CeAu4Si12 (space group Im-3, no. 204) / r²SCAN / mass per unit volume 6.90 g cm⁻³ / E_compound − E_competing phases 96 meV/atom / cohesive energy 4.45 eV per atom / electronic density of states at the Fermi level N(E_F) 0.15 per eV per atom
Cs2Pd3Te4 (space group Fmmm, no. 69) / r²SCAN+rVV10 / mass per unit volume 6.17 g cm⁻³ / E_compound − E_competing phases -35 meV/atom / cohesive energy 3.52 eV per atom
arsenopyrite (iron sulfarsenide) / r²SCAN / mass per unit volume 6.34 g cm⁻³ / E_compound − E_competing phases 5 meV/atom / cohesive energy 3.86 eV per atom; vs experiment: density = 6.07 g/cm³ (arsenopyrite, natural mineral)
InSbSe2 (space group R3m) / r²SCAN / mass per unit volume 5.63 g cm⁻³ / cohesive energy 2.80 eV per atom
NaIrPbH6 (space group F-43m) / r²SCAN / mass per unit volume 6.94 g cm⁻³ / E_compound − E_competing phases -42 meV/atom / cohesive energy 3.00 eV per atom
MnNiAs2 (space group P-3m1, no. 164) / PBE / mass per unit volume 7.28 g cm⁻³ / E_compound − E_competing phases 12 meV/atom / cohesive energy 3.90 eV per atom / electronic density of states at the Fermi level N(E_F) 0.50 per eV per atom
monoclinic potassium hexachlorostannate(IV) / r²SCAN+rVV10 / mass per unit volume 2.79 g cm⁻³ / E_compound − E_competing phases -121 meV/atom / cohesive energy 3.26 eV per atom; vs experiment: K2SnCl6 (cubic, Fm-3m): density = 2.71 g/cm³
CuSiPS (space group R3m, no. 160) / r²SCAN / mass per unit volume 3.63 g cm⁻³ / E_compound − E_competing phases 19 meV/atom / cohesive energy 4.15 eV per atom
KAsF6 (space group F-43m) / r²SCAN / mass per unit volume 2.79 g cm⁻³ / E_compound − E_competing phases 30 meV/atom / cohesive energy 3.74 eV per atom
CsLiHgS2 (space group P3m1, no. 156) / r²SCAN+rVV10 / mass per unit volume 5.19 g cm⁻³ / cohesive energy 2.86 eV per atom
Bi2CdS4 (space group C2/m, no. 12) / r²SCAN / mass per unit volume 6.21 g cm⁻³ / E_compound − E_competing phases 4 meV/atom / cohesive energy 3.03 eV per atom
Th2Al2B9 (space group I4/mmm) / r²SCAN / mass per unit volume 6.64 g cm⁻³ / E_compound − E_competing phases 62 meV/atom / cohesive energy 6.21 eV per atom / electronic density of states at the Fermi level N(E_F) 0.29 per eV per atom